{"compound": "GaB5P6", "space_group": "P3m1", "system": "+1.5% biaxial strain in the (10-10) plane", "method": "GFN1-xTB (tight binding)", "elastic strain energy [meV/atom]": 6.095, "avg. in-plane stress (+ = tension) [GPa]": 4.432}
{"compound": "HfCo2P2", "space_group": "I4/mmm", "method": "MACE-MPA-0 (machine-learned potential)", "bulk modulus [GPa]": 209}
{"compound": "In6N2P3Sb", "space_group": "Pm", "system": "+1% biaxial strain in the (010) plane", "method": "PBEsol", "V/N [Å^3/atom]": 23.1}
{"compound": "Zr2NbSi2", "space_group": "P4/mbm", "system": "-3.6% uniaxial strain along [110]", "method": "r²SCAN", "a [Å]": 6.785, "unit-cell edge length c [Å]": 3.795, "mass density [g/cm3]": 6.308, "mean nearest-neighbor separation [Å]": 2.565, "minimum first-shell coordination distance d_min of Zr [Å]": 2.665, "longest Zr bond length in the first coordination shell [Å]": 2.826}
{"compound": "Al6GaP4As3", "space_group": "R3m", "system": "-1.6% biaxial strain in the (0001) plane", "method": "HSE06", "calculated Eg [eV]": 1.62}
{"compound": "YLuAg4O8", "space_group": "I-4", "method": "optPBE-vdW", "remark": "doubtful: it includes the strain energy of another functional's geometry", "ΔEf [eV per atom]": -1.53}
{"compound": "LaIr2SnSi", "space_group": "I4mm", "method": "PBEsol", "lowest q = 0 optical phonon frequency ν_opt (minus sign if imaginary) [cm^-1]": 106.6}
{"compound": "FrAg2CuSe2", "space_group": "C2/m", "method": "HSE06", "V/N [Å^3/atom]": 35.3}